[r2SCAN meta-GGA] Zn5MgSSe5 [Pm]: E_form = -0.96 eV/atom
[HSE06 hybrid DFT] Ca2RuNiGe2 [P-4m2], Ir substituting for Ru, 1 in 4: DOS within ~0.4 eV of EF = 0.416 states/eV per atom
[HISS] Pd4Pt2Y2B [I4/mmm]: DOS within ~0.4 eV of EF = 0.283 states/eV per atom
[HSEsol] Li4CuCl5 [R3m]: theoretical largest eigenvalue gap in the neighborhood of the Fermi level = 3.575 eV, theoretical highest occupied to lowest unoccupied eigenvalue gap = 3.575 eV
[AM05] Hf7TiC8 [P4/mmm], neutral Hf vacancy (site 4 of 4), 32-atom cell, from the pure elements (remark: doubtful: it includes the strain energy of another functional's geometry): formation energy = 9.69 eV
[MACE-MPA-0 (machine-learned potential)] CuAuK4AsP [Cm]: polycrystalline shear wave velocity = 1.638 km/s, Debye temperature from elastic constants = 178.7 K
[DFT (PBEsol)] In2Au3Pd3 [Pmmm]: average volume per atom = 16.6 Å3/atom
[Stillinger-Weber (force field)] CdZnS2 [Pna21]: average volume per atom = 22.2 Å3/atom
[HSE06 hybrid DFT] fluorite-type Sn2Pt, substitutional Au impurity at the Sn site (AuSn), 1 in 16: DOS within ~0.4 eV of EF = 0.284 states/eV per atom
[DFT (PBEsol)] RhFe3Sb8 [P2/m], neutral vacancy on the Fe sublattice (VFe) (site 2 of 2), 24-atom cell: DOS within ~0.4 eV of EF = 0.586 states/eV per atom, spin polarisation of the electronic states near the Fermi level = 0.54 %, net spin magnetization integrated over the cell = 1.336 μ_B, max. atomic spin moment ms = 0.561 μ_B
[MS1] Al5InP4Sb2 [P3m1], substitutional Sn impurity at the Al site (SnAl) (site 1 of 5), 1 in 15 (remark: doubtful: it includes the strain energy of another functional's geometry): energy of substitution = 2.01 eV
[r²SCAN+SOC] BaLaS2F [P4/nmm], (100) surface, 6.3 Å film: E_surf = 0.82 J m-2
[vdW-DF2] Rb2Te5 (0 0 1) [C2/m], 15.3 Å film: IP = 3.56 eV
[TASK] Ge2AlTaO6, substitutional Bi impurity at the Ge site (BiGe) in a sheet, 1 in 6 (remark: doubtful): conduction band minimum below the vacuum level = 2.54 eV
[r2SCAN meta-GGA] Sn2Cu [Fm-3m] (remark: doubtful): DOS within ~0.4 eV of EF = 0.489 states/eV per atom
[HSE06 hybrid DFT] Ta2Bi4O11 [P-1]: a-axis length = 6.623 angstrom, b-axis length = 7.651 angstrom, cell parameter along the c axis = 10.01 angstrom
[PBEsol+DMFT] GaNiFeNb [F-43m]: maximum long-time d-shell magnetic moment in the paramagnetic phase = 0.922 μ_B, highest instantaneous on-site magnetic moment of the d electrons = 1.883 μ_B
[DFT (PBEsol)] MnCr5, (100)-oriented slab, about 13 Å thick ({100} on the underlying cubic axes) (remark: doubtful): theoretical electronic band gap = 0.00 eV
[r2SCAN meta-GGA] Zn6CuIr [Pmm2], neutral vacancy on the Zn sublattice (VZn) (site 2 of 4), 32-atom cell: mean outward displacement of first-shell atoms from the defect site = -0.050 angstrom, displacement d_max of the most displaced host atom = 0.220 angstrom
[r2SCAN meta-GGA] InBiSe2 [R-3m], (10-10) surface, 6.1 Å film: E_surf = 0.26 J m-2
[DFT (PBEsol)] OsSrO3 (0 0 1) [C2/m], 8.2 Å film (remark: doubtful: the gap is so narrow that the bands may be crossed or inverted): theoretical electronic band gap = 0.07 eV
[HSE06 hybrid DFT] MnP-type PdGe (1 1 0) [Pnma], 7.6 Å film: theoretical electronic band gap = 0.00 eV
[TASK] gamma′-GaSe [R-3m], ultrathin sheet, 3 layers: conduction band minimum below the vacuum level = 3.07 eV; vs experiment: GaSe (phase not stated): electron affinity 3.35 eV
[DFT (PBEsol)] Ga4Co3Mn [P4/mmm]: average volume per atom = 11.8 Å3/atom